Computed values

Q: What does r2SCAN+rVV10 give for EtOH adsorbed on Si(111), with one Cl on each top Si atom (coverage 0.87 per nm², intact)?
A: The minimum nonbonded H(ads)···Cl(surf) distance is 2.60 Å.